InGaSSe, sheet; GLLB-SC; effective mass of electrons: 0.37 m_e
Ag2ZnGa2S5 in Cm, -1.5% biaxial strain in the (001) plane, other dimensions held; GGA-PBEsol; effective mass of electrons: 0.14 m_e
Hg₂SiSe₄ in I4̄2m; SG4; effective mass of electrons: 0.11 m_e
SnGe3Se3Te in Amm2; r²SCAN (remark: doubtful); effective mass of electrons: 0.23 m_e
PbHfS₃ in R3c; HSE06; effective mass of electrons: 0.42 m_e
Li10Zn4O9 in P42/nmc, +1.5% biaxial strain in the (001) plane, other dimensions held; r2SCAN+D3(BJ)-ATM; effective mass of electrons: 0.52 m_e
Cd₅Zn₂S₆Se in R3m, -3% [0001] uniaxial strain, lateral dimensions fixed; GGA-PBEsol; effective mass of electrons: 0.12 m_e
Li₁₀SiP₂Se₁₂ in P4₂mc, +1% [100] uniaxial strain, lateral dimensions fixed; GGA-PBEsol; effective mass of electrons: 0.44 m_e